Computed values

According to r²SCAN, rhombohedral Ti2Pt2GeSi (R3m) has a lowest zone-center optical phonon frequency (negative if imaginary) of 91.72 cm-1, a lattice thermal conductivity at room temperature, averaged over x, y and z of 22.69 W m-1 K-1, a phonon thermal conductivity perpendicular to the c-axis at room temperature of 22.86 W m-1 K-1, a κL,c(300 K) of 22.36 W m-1 K-1 and a mean κ_lat of the monoisotopic crystal at room temperature of 23.23 W m-1 K-1. According to GGA-PBEsol, tetragonal AgIn2PSe2 (I-4m2) has a lowest zone-center optical phonon frequency (negative if imaginary) of 30.97 cm-1. At the PET-OMAD-S (machine-learned potential) level, trigonal VTiSiC3 (P3m1) shows a lowest zone-center optical phonon frequency (negative if imaginary) of 116.7 cm-1. According to LDA, trigonal AgCuBr6 (P312) has a lowest zone-center optical phonon frequency (negative if imaginary) of 57.45 cm-1. At the r²SCAN level, Cd4SnTe5 (R3m) (on the lattice of Cd4ZnTe5) shows a lowest zone-center optical phonon frequency (negative if imaginary) of -28.06 cm-1. At the GGA-PBEsol level, tetragonal Zn2SnPbSb4 (I-4) (at 1.5 GPa) shows a lowest zone-center optical phonon frequency (negative if imaginary) of 33.04 cm-1. At the HSE level, cubic WMnFeAl (F-43m) (-1% biaxial strain in the (001) plane) shows a lowest zone-center optical phonon frequency (negative if imaginary) of 189.8 cm-1. At the GGA-PBEsol level, hexagonal Mg3HgO4 (P-6m2) (remark: doubtful: two programs disagree under PBEsol) shows a lowest zone-center optical phonon frequency (negative if imaginary) of -166.2 cm-1.